{"compound": "NO on Al-terminated gamma-TiAl(110)", "method": "detailed balance with unit sticking on RPBE//rev-vdW-DF2", "remark": "the same calculation in rev-vdW-DF2 missed its lab check on binding energies", "log10(k_des/s⁻¹) at 200 °C": -12.6, "log10(k_des/s⁻¹) at 300 °C": -7.5, "log10(k_des/s⁻¹) at 400 °C": -3.8}
{"compound": "the reaction TaF5(g) + 13/4 SiH4(g) → TaSi2(s) + 5/4 SiF4(g) + 13/2 H2(g)", "method": "ωB97M(2) with measured sublimation enthalpies and rev-vdW-DF2's formation energy of the solid", "remark": "the same calculation in ωB97M-V missed its lab check", "heat of reaction at 298 K (ΔH) [eV]": -3.20}